| compound | theory | remark | result |
|---|---|---|---|
| SiClCH3 adsorbed on Ir(111) | rev-vdW-DF2 | - | shortest bond from adsorbate Si to surface Ir 2.33 Å; shortest bond from adsorbate Cl to surface Ir 2.53 Å; C-H bond length within the adsorbate 1.10 Å; C-Si bond length within the adsorbate 1.87 Å; Si-Cl bond length within the adsorbate 2.22 Å |
| surface-bound SiH$_3$SiH on IrSi (011) in the b < a < c axis setting, Si-terminated | rev-vdW-DF2 | some starts fell apart, so it may be short-lived | shortest bond from adsorbate Si to surface Ir 2.38 Å; longest Si-H bond length within the adsorbate 1.51 Å; Si-Si bond length within the adsorbate 2.35 Å |